According to r2SCAN shifted to the HSE06 gap, MoN8Na4Pu3 (space group Cm) has a calculated onset energy in excess of the band gap Eg of 0.09 eV, a direct-transition absorption onset at α = 10 × 10⁴ cm⁻¹ of 0.46 eV, an α at 589 nm (direct transitions only) of 18 per μm and an ideal PCE at 0.5 μm absorber thickness (direct transitions only) of 6.0 %.
At the r2SCAN shifted to the HSE06 gap level, Cr2Li3PuS6 (space group C2/m) shows a calculated onset energy in excess of the band gap Eg of 0.29 eV, a direct-transition absorption onset at α = 10 × 10⁴ cm⁻¹ of 1.99 eV, an α at 589 nm (direct transitions only) of 9.9 per μm and an ideal PCE at 0.5 μm absorber thickness (direct transitions only) of 20.4 %.
According to r2SCAN shifted to the HSE06 gap, ScNb3S6 (space group P6322) has a calculated onset energy in excess of the band gap Eg of 0.66 eV, a direct-transition absorption onset at α = 10 × 10⁴ cm⁻¹ of 1.93 eV, an α at 589 nm (direct transitions only) of 18 per μm and an ideal PCE at 0.5 μm absorber thickness (direct transitions only) of 13.7 %.
According to r2SCAN+U shifted to the HSE06 gap, α-Fe2O5P has a calculated onset energy in excess of the band gap Eg of 0.04 eV, a direct-transition absorption onset at α = 10 × 10⁴ cm⁻¹ of 2.98 eV, an α at 589 nm (direct transitions only) of 5.6 per μm and an ideal PCE at 0.5 μm absorber thickness (direct transitions only) of 16.8 %.